First-principles data

[DFT (r2SCAN)] NiHfGe2 [Pmn21]: mean atomic volume = 16.0 Å³ per atom